* RhIn3 in No. 63: optB88-vdW calculated electronic band gap 0.00 eV